Crystal	Symmetry	System	Theory	Remark	Result
alpha-Al2O3	R-3c	P-for-O substitution, neutral, 1 unpaired electron, 1e20 defects/cm³, averaged over directions	r2SCAN + T-matrix and Boltzmann transport	this method missed its lab check; leaves out scattering by the defect's spin or reorientation	lattice thermal conductivity at 300 K (free paths limited by boundaries to 20 nm) 10.6 W/(m K); lattice thermal conductivity at 300 K (free paths limited by boundaries to 100 nm) 16.5 W/(m K); lattice thermal conductivity at 300 K (free paths limited by boundaries to 1000 nm) 24.3 W/(m K)
single gas-phase pair of neutral Rb and Sr atoms	-	lowest electronic state found, spin-unrestricted	scalar-relativistic r2SCAN	-	net number of unpaired spins (2.4 Å apart) 1; net number of unpaired spins (2.6 Å apart) 1; net number of unpaired spins (2.8 Å apart) 1; net number of unpaired spins (3 Å apart) 1; net number of unpaired spins (3.25 Å apart) 1; net number of unpaired spins (3.5 Å apart) 1
H-covered 4H-SiC(11-20)	-	reaction SiCl2(g) + H* → SiHCl2* (insertion in a surface bond) at a surface Si atom, 1.07 nm² cell	r2SCAN+rVV10	-	length of the new Si-Si bond in the product 2.39 Å; length of the new Si-H bond in the product 1.48 Å
free-standing (100) slab of monoclinic (P21/c) ZrO2 with 7 cation layers	-	bare	r2SCAN+rVV10	not checked against measurements	surface energy (mean of both faces) 2.18 J/m²; energy relative to the bulk monoclinic (P21/c) phase 537.9 meV per cation; magnitude of the difference between its faces' vacuum levels 0.28 eV
the intermediate in the aqueous cleavage of the Si-O bond of Si(C(CH3)3)(OH)2-OSiH3 (a cluster model of a low-k film or a silane's monolayer) by F⁻	-	3 further explicit waters, etchant at 1 mol/L, associative path; at this point: adduct	B3LYP-D4/C-PCM	-	Si-O distance (bond to the leaving group) 1.767 Å; Si-F distance (new bond) 1.785 Å; angle between the new bond and the bond to the leaving group 170 degrees
H⁻ production by DEA to gas-phase SnH2F2 with SnHF2 as the neutral fragment	-	-	r2SCAN-D4//ωB97X-D3(BJ)	not checked against measurements	thermochemical threshold energy at 0 K 2.25 eV
the reaction cyclo[CCHCH(O)CHCHCH]* → cyclo[CCH(O)CHCCHCH]* + H* on W(110)	-	-	rev-vdW-DF2	not checked against measurements	reaction energy (each species adsorbed separately) 0.19 eV
Al2Y	Fd-3m	r2SCAN structure	LAK + Boltzmann transport with a constant mean free path	not checked against measurements	transverse orbital magnetoresistance Δρ/ρ (averaged over three axes, with field times mean free path at 100 T nm) 2.2 %; transverse orbital magnetoresistance Δρ/ρ (averaged over three axes, with field times mean free path at 1000 T nm) 53 %; longitudinal orbital magnetoresistance Δρ/ρ (averaged over three axes, with field times mean free path at 100 T nm) 1.2 %; longitudinal orbital magnetoresistance Δρ/ρ (averaged over three axes, with field times mean free path at 1000 T nm) 18 %
bare Cu(111)	-	reaction Hf(NMe2)4 → C8H23HfN4* + H* (by C-H scission; Hf(NMe2)4 = tetrakis(dimethylamido)hafnium) at a full inhibitor layer of 3-hexyne (bound by hexyne → C6H9* + ½ H2; 2.7 per nm²), 1.48 nm² cell, gas at 10 Pa	transition-state theory on r2SCAN+rVV10	not checked against measurements; a product has no bond to the surface, and might desorb; an unconfirmed saddle; the inhibitors move aside, over an unknown barrier; with estimated vibrations	log10 of the reverse rate constant in s⁻¹ (250 °C) 12.2
elementary reaction Ru(acac)3(ads) → Ru(acac)2(ads) + acac(ads) on the Ru(0001) surface	-	acac: acetylacetonate	RPBE//rev-vdW-DF2	DFT didn't follow the whole path	energy of the transition state relative to the gas-phase reactant 1.33 eV
polar orthorhombic (Pca21) Hf0.5Zr0.5O2 with Cd on 9.38% of the cation sites and compensating vacancies on 4.69% of the O sites	-	stress-free, one quasi-random Zr15Hf14Cd3O61 cell, single domain, axis 1 the long one and 3 along the polarization as counted from fluorite	DFT (PBEsol)	not checked against measurements; the polar phase is strongly distorted; a more distorted form of the stress-free polar phase is lower	piezoelectric constant e31 0.54 C/m²; piezoelectric constant e32 -0.55 C/m²; piezoelectric constant e15 0.45 C/m²; piezoelectric constant e24 1.21 C/m²
amorphous In-Ga-Zn oxide (In:Ga:Zn = 1:2:1)	-	O atom (bonded to 2 In and 1 Ga; 3.34 Å from the defect) at interstitial H (charge -1; as a hydroxyl; nearest metals Ga at 2.4 Å, In at 2.5 Å, Ga at 3.0 Å, In at 3.3 Å and Ga at 3.3 Å)	HSE06 on r2SCAN geometries	such values missed their lab check; a learned potential made the glass; metals trap two of the electrons, and in HSE06 such forms are almost never as stable as charge +1; includes a lasting rearrangement of the glass; the sign means little, as η is near 1	quadrupole coupling C_Q of ¹⁷O 3.03 MHz